At the r²SCAN+rVV10 level, Ca(001) on V-ended V2AlC(0001) (211 MAX structure) shows a work of separation of 2.14 J/m², a work of adhesion (at most twice the metal's surface energy) of 1.10 J/m², a contact angle of 0 degrees and a spacing of 2.72 Å.
According to r²SCAN+rVV10, CdP₂(100) with a RuO₂(100) overlayer has a shortest distance across of 1.60 Å and an interface dipole of 1.58 eV.
According to DFT-r2SCAN, crystalline HfTa on amorphous ZrO2 with 2 O/nm² between them (remark: a learned potential made the glass; this method failed its lab check) has an effective work function of 3.639 eV.
According to DFT-r2SCAN, Pt dopant on the interfacial Sc site of the Sc₃Si₅(112̄0)/Si(001) contact (1.12 × 10¹⁴ atoms per square centimeter) (remark: another sort of site lies lower; an idealized interface; this method failed its lab check) has a segregation energy (from the interior of Sc3Si5) of -0.91 eV and a shift of the electron barrier (doped less clean) of 0.07 eV.
According to r²SCAN+rVV10, As₂SO₆(001) with a BaSiO₃(001) overlayer has a work of separation of 0.42 J/m², a shortest distance across of 2.17 Å and an interface dipole of -1.35 eV.
At the r²SCAN+rVV10 with HSE06 band edges level, MgAl₂Se₄(0001) covered by ZrSe₂(0001) shows a valence offset (film less substrate) of -0.46 eV and a conduction offset (film less substrate) of -1.57 eV.
According to a dielectric-dependent hybrid + spin-orbit coupling, a β-Ga1.75Al0.25O3/β-In0.5Al1.5O3 heterostructure grown on β-Ga1.75Al0.25O3(2̄01) (remark: this method failed a lab check: barrier for holes) has a hole barrier from the first layer into the second of 0.011 eV.
At the r²SCAN with hybrid band edges level, the amorphous Hf₀.₇Mg₀.₃O₁.₄₆N₀.₁₆/GaN interface (remark: a learned potential made the glass; this method failed a lab check: barrier for electrons) shows an electron barrier of 1.737 eV.
At the r²SCAN+rVV10 level, LaP(100) with a Te(101̄0) overlayer shows a work of separation of 0.62 J/m², a shortest distance across of 2.55 Å and an interface dipole of 1.06 eV.
According to r²SCAN+rVV10, Pd(100) with a rhombohedral LaAlO₃(011̄2) overlayer (remark: this method missed its lab check) has a static permittivity of the film's bulk crystal along the normal of 25.7 and an electronic permittivity of the film's bulk crystal along the normal of 4.44.
At the r²SCAN+rVV10 level, RuP₂(101) with a NiO(100) overlayer shows a work of separation of 1.37 J/m², a shortest distance across of 2.39 Å and an interface dipole of -0.77 eV.
According to r²SCAN+rVV10 with HSE06 band edges, WO₃(001) (monoclinic tungsten trioxide type) covered by Nb(110) has an electron barrier of 0.17 eV.
According to DFT-r2SCAN, Hf₄CuSi₄ in contact with diamond(110) has an interface energy of 3.10 J/m².
At the DFT-r2SCAN level, PtSi in contact with c-BN(110) shows an interface energy of 3.10 J/m².
At the r²SCAN+rVV10 with HSE06 band edges level, hexagonal BN(0001) covered by BaAgSb(0001) shows a valence offset (film less substrate) of 5.32 eV and a conduction offset (film less substrate) of 0.16 eV.
At the r²SCAN+rVV10 with HSE06 band edges level, P-4m2 AlInAs2(001) [zincblende (100)] on Fm-3m LiCl(100) shows a valence offset (film less substrate) of 3.68 eV and a conduction offset (film less substrate) of -2.82 eV.